Calculated properties

Mg$_3$Ti$_2$O$_7$ (space group Cmc2$_1$, no. 36) by r²SCAN -> stiffness matrix element C$_{11}$ 311 GPa, stiffness matrix element C$_{12}$ 91.4 GPa, stiffness matrix element C$_{13}$ 116 GPa, stiffness matrix element C$_{22}$ 287 GPa, stiffness matrix element C$_{23}$ 101 GPa, stiffness matrix element C$_{33}$ 327 GPa
chalcopyrite zinc germanium diphosphide (space group I$\bar{4}$2d, no. 122) by r²SCAN -> stiffness matrix element C$_{11}$ 136 GPa, stiffness matrix element C$_{12}$ 57.8 GPa, stiffness matrix element C$_{13}$ 59.9 GPa, stiffness matrix element C$_{33}$ 136 GPa, stiffness matrix element C$_{44}$ 71.2 GPa, stiffness matrix element C$_{66}$ 70.1 GPa
matteuccite (NaHSO$_4$·H$_2$O) by r²SCAN -> stiffness matrix element C$_{11}$ 52.7 GPa, stiffness matrix element C$_{12}$ 21.1 GPa, stiffness matrix element C$_{13}$ 16.5 GPa, stiffness matrix element C$_{22}$ 57.2 GPa, stiffness matrix element C$_{23}$ 19.4 GPa, stiffness matrix element C$_{33}$ 38.7 GPa
Sr2MgAs2 (space group Cmc21) by r²SCAN+rVV10 and r²SCAN -> stiffness matrix element C$_{44}$ 25.9 GPa, stiffness matrix element C$_{55}$ 36.9 GPa, stiffness matrix element C$_{66}$ 34.8 GPa
ScP3O9 (space group Cc) by r²SCAN -> stiffness matrix element C$_{44}$ 39.6 GPa, stiffness matrix element C$_{55}$ 38.1 GPa, stiffness matrix element C$_{66}$ 52.2 GPa, stiffness matrix element C$_{15}$ -16.6 GPa, stiffness matrix element C$_{25}$ -4.3 GPa, stiffness matrix element C$_{35}$ -3.5 GPa
Dy3CuSnS7 (space group P63) by r²SCAN -> stiffness matrix element C$_{11}$ 118 GPa, stiffness matrix element C$_{12}$ 42.5 GPa, stiffness matrix element C$_{13}$ 49.4 GPa, stiffness matrix element C$_{33}$ 81.0 GPa, stiffness matrix element C$_{44}$ 32.1 GPa
ordered Mg$_{0.25}$Zn$_{0.75}$Te (space group I$\bar{4}$2m, no. 121) by r²SCAN+rVV10 and r²SCAN -> stiffness matrix element C$_{11}$ 66.1 GPa, stiffness matrix element C$_{12}$ 39.5 GPa, stiffness matrix element C$_{13}$ 39.7 GPa, stiffness matrix element C$_{33}$ 65.9 GPa, stiffness matrix element C$_{44}$ 28.2 GPa, stiffness matrix element C$_{66}$ 28.2 GPa
WO(PO$_4$) (space group P2$_1$2$_1$2$_1$, no. 19) by r²SCAN+U and HSE06 -> stiffness matrix element C$_{11}$ 130 GPa, stiffness matrix element C$_{12}$ 27.6 GPa, stiffness matrix element C$_{13}$ 9.6 GPa, stiffness matrix element C$_{22}$ 130 GPa, stiffness matrix element C$_{23}$ 51.8 GPa, stiffness matrix element C$_{33}$ 142 GPa
YScCr2O6 (space group R3) by r²SCAN+U and HSE06 -> stiffness matrix element C$_{11}$ 342 GPa, stiffness matrix element C$_{12}$ 167 GPa, stiffness matrix element C$_{13}$ 121 GPa, stiffness matrix element C$_{33}$ 207 GPa, stiffness matrix element C$_{44}$ 106 GPa, stiffness matrix element C$_{14}$ -12.1 GPa
Mg3MoN4 (space group Pmn21) by r²SCAN -> stiffness matrix element C$_{44}$ 67.2 GPa, stiffness matrix element C$_{55}$ 71.3 GPa, stiffness matrix element C$_{66}$ 58.2 GPa
BaAg2GeSe2S2 (space group C2) by r²SCAN+rVV10 and r²SCAN -> stiffness matrix element C$_{44}$ 21.8 GPa, stiffness matrix element C$_{55}$ 21.5 GPa, stiffness matrix element C$_{66}$ 18.7 GPa, stiffness matrix element C$_{15}$ -11.6 GPa, stiffness matrix element C$_{25}$ -9.7 GPa, stiffness matrix element C$_{35}$ -12.7 GPa
KZnSb (space group P-6m2) by r²SCAN+rVV10 and r²SCAN -> stiffness matrix element C$_{11}$ 95.4 GPa, stiffness matrix element C$_{12}$ 29.4 GPa, stiffness matrix element C$_{13}$ 6.0 GPa, stiffness matrix element C$_{33}$ 37.7 GPa, stiffness matrix element C$_{44}$ 11.3 GPa
Sr$_2$Al$_2$SiO$_7$ (space group P2$_1$, no. 4) by r²SCAN -> stiffness matrix element C$_{11}$ 162 GPa, stiffness matrix element C$_{12}$ 61.9 GPa, stiffness matrix element C$_{13}$ 60.8 GPa, stiffness matrix element C$_{22}$ 200 GPa, stiffness matrix element C$_{23}$ 77.2 GPa, stiffness matrix element C$_{33}$ 198 GPa
TiP2Se6 (space group R3) by r²SCAN+rVV10 and r²SCAN -> stiffness matrix element C$_{15}$ 2.4 GPa
AgAlSiO$_4$ (space group I$\bar{4}$, no. 82) by r²SCAN -> stiffness matrix element C$_{11}$ 135 GPa, stiffness matrix element C$_{12}$ 51.0 GPa, stiffness matrix element C$_{13}$ 73.7 GPa, stiffness matrix element C$_{33}$ 122 GPa, stiffness matrix element C$_{44}$ 36.7 GPa, stiffness matrix element C$_{66}$ 35.2 GPa
MgZnNiTi3O9 (space group P3) by r²SCAN+U and HSE06 -> stiffness matrix element C$_{15}$ -0.5 GPa
Mg$_2$CdTe$_3$ (space group Cc, no. 9) by r²SCAN+rVV10 and r²SCAN -> stiffness matrix element C$_{46}$ -5.2 GPa
Ca$_2$WO$_5$ (space group C2, no. 5) by r²SCAN -> stiffness matrix element C$_{46}$ -1.2 GPa
HgZnSeS (space group R3m, no. 160) by r²SCAN+rVV10 and r²SCAN -> stiffness matrix element C$_{11}$ 93.5 GPa, stiffness matrix element C$_{12}$ 49.9 GPa, stiffness matrix element C$_{13}$ 46.6 GPa, stiffness matrix element C$_{33}$ 111 GPa, stiffness matrix element C$_{44}$ 16.7 GPa, stiffness matrix element C$_{14}$ -7.4 GPa
La$_3$FeO$_6$ (space group Cmc2$_1$, no. 36) by r²SCAN+U and HSE06 -> stiffness matrix element C$_{44}$ 44.4 GPa, stiffness matrix element C$_{55}$ 39.5 GPa, stiffness matrix element C$_{66}$ 36.1 GPa
α-cupric iodate by r²SCAN and HSE06 -> stiffness matrix element C$_{44}$ 31.4 GPa, stiffness matrix element C$_{55}$ 30.4 GPa, stiffness matrix element C$_{66}$ 18.8 GPa, stiffness matrix element C$_{15}$ 14.2 GPa, stiffness matrix element C$_{25}$ 1.3 GPa, stiffness matrix element C$_{35}$ 7.4 GPa
Bi2MoO6 (space group Pca21) by r²SCAN -> stiffness matrix element C$_{44}$ 55.5 GPa, stiffness matrix element C$_{55}$ 34.0 GPa, stiffness matrix element C$_{66}$ 67.3 GPa
dipotassium pentasulfide (space group P2$_1$2$_1$2$_1$, no. 19) by r²SCAN+rVV10 and r²SCAN -> stiffness matrix element C$_{11}$ 29.4 GPa, stiffness matrix element C$_{12}$ 11.5 GPa, stiffness matrix element C$_{13}$ 11.1 GPa, stiffness matrix element C$_{22}$ 39.0 GPa, stiffness matrix element C$_{23}$ 11.7 GPa, stiffness matrix element C$_{33}$ 27.9 GPa
CoTiV$_4$O$_{12}$ (space group C2, no. 5) by r²SCAN+U and HSE06 -> stiffness matrix element C$_{44}$ 42.6 GPa, stiffness matrix element C$_{55}$ 33.7 GPa, stiffness matrix element C$_{66}$ 46.4 GPa, stiffness matrix element C$_{15}$ -4.3 GPa, stiffness matrix element C$_{25}$ -21.9 GPa, stiffness matrix element C$_{35}$ -18.2 GPa